According to PBE, neutral N_i in KH2N [P21/m, #11] (32-atom supercell, elemental reference states) has a formation energy E_f of 1.6 eV.